Computed values

transition-state theory on r²SCAN-D4//PBE0-D3(BJ) gives the gas-phase reaction Hf(OtBu)4 + HF → HfF(OtBu)3 + tBuOH (remark: not checked against measurements; the saddle lies below the separated products; the reactants first form a complex; the barrier from the reactants' complex may be much higher) a log10(k_obs/s⁻¹) under pseudo-first-order conditions, 100 Pa co-reactant, 200 °C of 6.8, a log10(k_obs/s⁻¹) under pseudo-first-order conditions, 100 Pa co-reactant, 300 °C of 5.7 and a log10(k_obs/s⁻¹) under pseudo-first-order conditions, 100 Pa co-reactant, 400 °C of 5.0.
transition-state theory on ωB97M(2)//PBE0-D3(BJ) gives the gas-phase reaction WF6 + H2 → WHF5 + HF (remark: not checked against measurements) a log10(k_obs/s⁻¹) under pseudo-first-order conditions, 100 Pa co-reactant, 200 °C of -16.1, a log10(k_obs/s⁻¹) under pseudo-first-order conditions, 100 Pa co-reactant, 300 °C of -12.5 and a log10(k_obs/s⁻¹) under pseudo-first-order conditions, 100 Pa co-reactant, 400 °C of -9.9.
transition-state theory on CCSD(T)//PBE0-D3(BJ) gives the gas-phase reaction RuCpEt(CO)2 + NH3 → RuCp(NH2)(CO)2 + C2H6 (remark: not checked against measurements; the barrier from the reactants' complex may be much higher) a log10(k_obs/s⁻¹) under pseudo-first-order conditions, 100 Pa co-reactant, 200 °C of -25.2, a log10(k_obs/s⁻¹) under pseudo-first-order conditions, 100 Pa co-reactant, 300 °C of -20.3 and a log10(k_obs/s⁻¹) under pseudo-first-order conditions, 100 Pa co-reactant, 400 °C of -16.9.
transition-state theory on ωB97M-V//PBE0-D3(BJ) gives the gas-phase reaction TiCp2Cl2 + H2O → TiCpCl2(OH) + CpH (remark: not checked against measurements; the barrier from the reactants' complex may be much higher) a log10(k_obs/s⁻¹) under pseudo-first-order conditions, 100 Pa co-reactant, 200 °C of -8.5, a log10(k_obs/s⁻¹) under pseudo-first-order conditions, 100 Pa co-reactant, 300 °C of -6.5 and a log10(k_obs/s⁻¹) under pseudo-first-order conditions, 100 Pa co-reactant, 400 °C of -5.1.
transition-state theory on ωB97M(2)//PBE0-D3(BJ) predicts that the gas-phase reaction Sn(tBu)(NMe2)3 + NH3 → Sn(NH2)(NMe2)3 + isobutane (remark: not checked against measurements; the barrier from the reactants' complex may be much higher) has a log10(k_obs/s⁻¹) under pseudo-first-order conditions, 100 Pa co-reactant, 200 °C of -19.6, a log10(k_obs/s⁻¹) under pseudo-first-order conditions, 100 Pa co-reactant, 300 °C of -15.7 and a log10(k_obs/s⁻¹) under pseudo-first-order conditions, 100 Pa co-reactant, 400 °C of -13.0.
transition-state theory on ωB97M-V//PBE0-D3(BJ) gives the gas-phase reaction Zr(MeCp)2Me(OMe) + HF → Zr(MeCp)MeF(OMe) + MeCpH (remark: not checked against measurements; the barrier from the reactants' complex may be much higher) a log10(k_obs/s⁻¹) under pseudo-first-order conditions, 100 Pa co-reactant, 200 °C of -3.1, a log10(k_obs/s⁻¹) under pseudo-first-order conditions, 100 Pa co-reactant, 300 °C of -2.2 and a log10(k_obs/s⁻¹) under pseudo-first-order conditions, 100 Pa co-reactant, 400 °C of -1.5.
transition-state theory on CCSD(T)//PBE0-D3(BJ) gives the gas-phase reaction ZrCp2Me2 + H2O → ZrCpMe2(OH) + CpH (remark: not checked against measurements; the barrier from the reactants' complex may be much higher) a log10(k_obs/s⁻¹) under pseudo-first-order conditions, 100 Pa co-reactant, 200 °C of -9.3, a log10(k_obs/s⁻¹) under pseudo-first-order conditions, 100 Pa co-reactant, 300 °C of -7.2 and a log10(k_obs/s⁻¹) under pseudo-first-order conditions, 100 Pa co-reactant, 400 °C of -5.7.
transition-state theory on r²SCAN-D4//PBE0-D3(BJ) gives the gas-phase reaction Ga(NMe2)3 + HF → GaF(NMe2)2 + HNMe2 (remark: not checked against measurements; the reactants first form a complex; the barrier from the reactants' complex may be much higher; at the collision or kT/h limit) a log10(k_obs/s⁻¹) under pseudo-first-order conditions, 100 Pa co-reactant, 300 °C of 6.9 and a log10(k_obs/s⁻¹) under pseudo-first-order conditions, 100 Pa co-reactant, 400 °C of 6.9.
transition-state theory on ωB97M(2)//PBE0-D3(BJ) predicts that the gas-phase reaction WOCl4 + SiH4 → W(O)HCl3 + SiH3Cl (remark: not checked against measurements) has a log10(k_obs/s⁻¹) under pseudo-first-order conditions, 100 Pa co-reactant, 200 °C of -5.8, a log10(k_obs/s⁻¹) under pseudo-first-order conditions, 100 Pa co-reactant, 300 °C of -4.3 and a log10(k_obs/s⁻¹) under pseudo-first-order conditions, 100 Pa co-reactant, 400 °C of -3.2.
transition-state theory on ωB97M-V//PBE0-D3(BJ) predicts that the gas-phase reaction SiH4 + H2O → SiH3(OH) + H2 (remark: not checked against measurements; the barrier from the reactants' complex may be much higher) has a log10(k_obs/s⁻¹) under pseudo-first-order conditions, 100 Pa co-reactant, 200 °C of -13.2, a log10(k_obs/s⁻¹) under pseudo-first-order conditions, 100 Pa co-reactant, 300 °C of -10.2 and a log10(k_obs/s⁻¹) under pseudo-first-order conditions, 100 Pa co-reactant, 400 °C of -8.0.
transition-state theory on PBE0-D3(BJ) predicts that the gas-phase reaction SnMe4 + NH3 → SnMe3(NH2) + CH4 (remark: not checked against measurements; the barrier from the reactants' complex may be much higher) has a log10(k_obs/s⁻¹) under pseudo-first-order conditions, 100 Pa co-reactant, 200 °C of -14.7, a log10(k_obs/s⁻¹) under pseudo-first-order conditions, 100 Pa co-reactant, 300 °C of -11.5 and a log10(k_obs/s⁻¹) under pseudo-first-order conditions, 100 Pa co-reactant, 400 °C of -9.2.
transition-state theory on PBE0-D3(BJ) predicts that the gas-phase reaction Al(OiPr)3 + H2S → Al(OiPr)2(SH) + iPrOH (remark: not checked against measurements; the saddle lies below the separated products; the reactants first form a complex; the barrier from the reactants' complex may be much higher) has a log10(k_obs/s⁻¹) under pseudo-first-order conditions, 100 Pa co-reactant, 200 °C of 6.1, a log10(k_obs/s⁻¹) under pseudo-first-order conditions, 100 Pa co-reactant, 300 °C of 5.5 and a log10(k_obs/s⁻¹) under pseudo-first-order conditions, 100 Pa co-reactant, 400 °C of 5.0.
transition-state theory on PBE0-D3(BJ) gives the gas-phase reaction MoCl5 + HF → MoFCl4 + HCl (remark: not checked against measurements; the barrier from the reactants' complex may be much higher) a log10(k_obs/s⁻¹) under pseudo-first-order conditions, 100 Pa co-reactant, 200 °C of 0.4, a log10(k_obs/s⁻¹) under pseudo-first-order conditions, 100 Pa co-reactant, 300 °C of 0.9 and a log10(k_obs/s⁻¹) under pseudo-first-order conditions, 100 Pa co-reactant, 400 °C of 1.2.
transition-state theory on ωB97M(2)//PBE0-D3(BJ) predicts that the gas-phase reaction Rh(Me-amd)(C2H4)2 + H2 → RhH(C2H4)2 + HMe-amd (Me-amd: N,N'-dimethylacetamidinato) (remark: not checked against measurements; the saddle lies below the separated products; oxidative addition wasn't searched) has a log10(k_obs/s⁻¹) under pseudo-first-order conditions, 100 Pa co-reactant, 200 °C of -5.5, a log10(k_obs/s⁻¹) under pseudo-first-order conditions, 100 Pa co-reactant, 300 °C of -4.0 and a log10(k_obs/s⁻¹) under pseudo-first-order conditions, 100 Pa co-reactant, 400 °C of -3.0.
transition-state theory on r²SCAN-D4//PBE0-D3(BJ) gives the gas-phase reaction SiBr4 + HF → SiFBr3 + HBr (remark: not checked against measurements; the barrier from the reactants' complex may be much higher) a log10(k_obs/s⁻¹) under pseudo-first-order conditions, 100 Pa co-reactant, 200 °C of -8.8, a log10(k_obs/s⁻¹) under pseudo-first-order conditions, 100 Pa co-reactant, 300 °C of -6.6 and a log10(k_obs/s⁻¹) under pseudo-first-order conditions, 100 Pa co-reactant, 400 °C of -5.1.
transition-state theory on r²SCAN-D4//PBE0-D3(BJ) predicts that the gas-phase reaction SiH2Br2 + H2O → SiH2Br(OH) + HBr (remark: not checked against measurements; the barrier from the reactants' complex may be much higher) has a log10(k_obs/s⁻¹) under pseudo-first-order conditions, 100 Pa co-reactant, 200 °C of -1.7, a log10(k_obs/s⁻¹) under pseudo-first-order conditions, 100 Pa co-reactant, 300 °C of -1.0 and a log10(k_obs/s⁻¹) under pseudo-first-order conditions, 100 Pa co-reactant, 400 °C of -0.4.
transition-state theory on ωB97M(2)//PBE0-D3(BJ) gives the gas-phase reaction SeEt2 + HF → SeEtF + C2H6 (remark: not checked against measurements; the barrier from the reactants' complex may be much higher) a log10(k_obs/s⁻¹) under pseudo-first-order conditions, 100 Pa co-reactant, 200 °C of -30.4, a log10(k_obs/s⁻¹) under pseudo-first-order conditions, 100 Pa co-reactant, 300 °C of -24.5 and a log10(k_obs/s⁻¹) under pseudo-first-order conditions, 100 Pa co-reactant, 400 °C of -20.3.
transition-state theory on ωB97M(2)//PBE0-D3(BJ) gives the gas-phase reaction Sn(tBu)(NMe2)3 + H2O → Sn(NMe2)3(OH) + isobutane (remark: not checked against measurements; the barrier from the reactants' complex may be much higher) a log10(k_obs/s⁻¹) under pseudo-first-order conditions, 100 Pa co-reactant, 200 °C of -15.4, a log10(k_obs/s⁻¹) under pseudo-first-order conditions, 100 Pa co-reactant, 300 °C of -12.3 and a log10(k_obs/s⁻¹) under pseudo-first-order conditions, 100 Pa co-reactant, 400 °C of -10.1.
transition-state theory on ωB97M(2)//PBE0-D3(BJ) gives the gas-phase reaction Al(OtBu)3 + H2S → Al(OtBu)2(SH) + tBuOH (remark: not checked against measurements; the saddle lies below the separated products; the reactants first form a complex; the barrier from the reactants' complex may be much higher) a log10(k_obs/s⁻¹) under pseudo-first-order conditions, 100 Pa co-reactant, 200 °C of 4.2, a log10(k_obs/s⁻¹) under pseudo-first-order conditions, 100 Pa co-reactant, 300 °C of 3.9 and a log10(k_obs/s⁻¹) under pseudo-first-order conditions, 100 Pa co-reactant, 400 °C of 3.7.
transition-state theory on PBE0-D3(BJ) predicts that the gas-phase reaction As(NMe2)3 + NH3 → As(NH2)(NMe2)2 + HNMe2 (remark: not checked against measurements; the barrier from the reactants' complex may be much higher) has a log10(k_obs/s⁻¹) under pseudo-first-order conditions, 100 Pa co-reactant, 200 °C of -11.7, a log10(k_obs/s⁻¹) under pseudo-first-order conditions, 100 Pa co-reactant, 300 °C of -9.3 and a log10(k_obs/s⁻¹) under pseudo-first-order conditions, 100 Pa co-reactant, 400 °C of -7.5.
transition-state theory on r²SCAN-D4//PBE0-D3(BJ) predicts that the gas-phase reaction Ta(OEt)5 + H2O → Ta(OH)(OEt)4 + EtOH (remark: not checked against measurements; the saddle lies below the separated products; the reactants first form a complex; the barrier from the reactants' complex may be much higher) has a log10(k_obs/s⁻¹) under pseudo-first-order conditions, 100 Pa co-reactant, 200 °C of 4.0, a log10(k_obs/s⁻¹) under pseudo-first-order conditions, 100 Pa co-reactant, 300 °C of 3.6 and a log10(k_obs/s⁻¹) under pseudo-first-order conditions, 100 Pa co-reactant, 400 °C of 3.4.
transition-state theory on PBE0-D3(BJ) predicts that the gas-phase reaction Rh(EtCp)(cod) + H2 → RhH(cod) + EtCpH (cod: 1,5-cyclooctadiene) (remark: not checked against measurements; the saddle lies below the separated products; oxidative addition wasn't searched) has a log10(k_obs/s⁻¹) under pseudo-first-order conditions, 100 Pa co-reactant, 200 °C of -11.9, a log10(k_obs/s⁻¹) under pseudo-first-order conditions, 100 Pa co-reactant, 300 °C of -9.1 and a log10(k_obs/s⁻¹) under pseudo-first-order conditions, 100 Pa co-reactant, 400 °C of -7.2.
transition-state theory on PBE0-D3(BJ) gives the gas-phase reaction Hf(OMe)4 + NH3 → Hf(NH2)(OMe)3 + MeOH (remark: not checked against measurements; the saddle lies below the separated products; the barrier from the reactants' complex may be much higher) a log10(k_obs/s⁻¹) under pseudo-first-order conditions, 100 Pa co-reactant, 200 °C of -0.8, a log10(k_obs/s⁻¹) under pseudo-first-order conditions, 100 Pa co-reactant, 300 °C of -0.1 and a log10(k_obs/s⁻¹) under pseudo-first-order conditions, 100 Pa co-reactant, 400 °C of 0.5.
transition-state theory on CCSD(T)//PBE0-D3(BJ) predicts that the gas-phase reaction TaEt5 + H2S → TaEt4(SH) + C2H6 (remark: not checked against measurements; the barrier from the reactants' complex may be much higher) has a log10(k_obs/s⁻¹) under pseudo-first-order conditions, 100 Pa co-reactant, 200 °C of -1.5, a log10(k_obs/s⁻¹) under pseudo-first-order conditions, 100 Pa co-reactant, 300 °C of -1.0 and a log10(k_obs/s⁻¹) under pseudo-first-order conditions, 100 Pa co-reactant, 400 °C of -0.6.
transition-state theory on ωB97M-V//PBE0-D3(BJ) gives the gas-phase reaction SiMe2(NMe2)2 + H2O → SiMe(NMe2)2(OH) + CH4 (remark: not checked against measurements; the barrier from the reactants' complex may be much higher) a log10(k_obs/s⁻¹) under pseudo-first-order conditions, 100 Pa co-reactant, 200 °C of -19.5, a log10(k_obs/s⁻¹) under pseudo-first-order conditions, 100 Pa co-reactant, 300 °C of -15.8 and a log10(k_obs/s⁻¹) under pseudo-first-order conditions, 100 Pa co-reactant, 400 °C of -13.2.
transition-state theory on ωB97M-V//PBE0-D3(BJ) predicts that the gas-phase reaction TaBr5 + NH3 → TaBr4(NH2) + HBr (remark: not checked against measurements; the barrier from the reactants' complex may be much higher) has a log10(k_obs/s⁻¹) under pseudo-first-order conditions, 100 Pa co-reactant, 200 °C of -1.0, a log10(k_obs/s⁻¹) under pseudo-first-order conditions, 100 Pa co-reactant, 300 °C of -0.4 and a log10(k_obs/s⁻¹) under pseudo-first-order conditions, 100 Pa co-reactant, 400 °C of 0.0.
transition-state theory on PBE0-D3(BJ) gives the gas-phase reaction P(NMe2)3 + H2O → P(NMe2)2(OH) + HNMe2 (remark: not checked against measurements; the barrier from the reactants' complex may be much higher) a log10(k_obs/s⁻¹) under pseudo-first-order conditions, 100 Pa co-reactant, 200 °C of -11.8, a log10(k_obs/s⁻¹) under pseudo-first-order conditions, 100 Pa co-reactant, 300 °C of -9.4 and a log10(k_obs/s⁻¹) under pseudo-first-order conditions, 100 Pa co-reactant, 400 °C of -7.7.
transition-state theory on r²SCAN-D4//PBE0-D3(BJ) gives the gas-phase reaction Rh(EtCp)(C2H4)2 + NH3 → Rh(NH2)(C2H4)2 + EtCpH (remark: not checked against measurements; the saddle lies below the separated products; the barrier from the reactants' complex may be much higher) a log10(k_obs/s⁻¹) under pseudo-first-order conditions, 100 Pa co-reactant, 200 °C of -13.7, a log10(k_obs/s⁻¹) under pseudo-first-order conditions, 100 Pa co-reactant, 300 °C of -10.9 and a log10(k_obs/s⁻¹) under pseudo-first-order conditions, 100 Pa co-reactant, 400 °C of -8.9.
transition-state theory on ωB97M(2)//PBE0-D3(BJ) predicts that the gas-phase reaction Ti(OMe)4 + SiH4 → TiH(OMe)3 + SiH3(OMe) (remark: not checked against measurements; the saddle lies below the separated products; a lower saddle may have been missed) has a log10(k_obs/s⁻¹) under pseudo-first-order conditions, 100 Pa co-reactant, 200 °C of -3.8, a log10(k_obs/s⁻¹) under pseudo-first-order conditions, 100 Pa co-reactant, 300 °C of -2.8 and a log10(k_obs/s⁻¹) under pseudo-first-order conditions, 100 Pa co-reactant, 400 °C of -2.0.
transition-state theory on ωB97M(2)//PBE0-D3(BJ) predicts that the gas-phase reaction Ta(NMe2)5 + H2S → Ta(NMe2)4(SH) + HNMe2 (remark: not checked against measurements; the barrier from the reactants' complex may be much higher) has a log10(k_obs/s⁻¹) under pseudo-first-order conditions, 100 Pa co-reactant, 200 °C of -0.1, a log10(k_obs/s⁻¹) under pseudo-first-order conditions, 100 Pa co-reactant, 300 °C of 0.2 and a log10(k_obs/s⁻¹) under pseudo-first-order conditions, 100 Pa co-reactant, 400 °C of 0.5.
transition-state theory on r²SCAN-D4//PBE0-D3(BJ) predicts that the gas-phase reaction AsH2(tBu) + H2O → AsH2(OH) + isobutane (remark: not checked against measurements; the barrier from the reactants' complex may be much higher) has a log10(k_obs/s⁻¹) under pseudo-first-order conditions, 100 Pa co-reactant, 200 °C of -24.0, a log10(k_obs/s⁻¹) under pseudo-first-order conditions, 100 Pa co-reactant, 300 °C of -19.4 and a log10(k_obs/s⁻¹) under pseudo-first-order conditions, 100 Pa co-reactant, 400 °C of -16.1.
transition-state theory on r²SCAN-D4//PBE0-D3(BJ) gives the gas-phase reaction W(NEtMe)6 + NH3 → W(NH2)(NEtMe)5 + HNEtMe (remark: not checked against measurements; the barrier from the reactants' complex may be much higher) a log10(k_obs/s⁻¹) under pseudo-first-order conditions, 100 Pa co-reactant, 200 °C of -27.0, a log10(k_obs/s⁻¹) under pseudo-first-order conditions, 100 Pa co-reactant, 300 °C of -22.1 and a log10(k_obs/s⁻¹) under pseudo-first-order conditions, 100 Pa co-reactant, 400 °C of -18.6.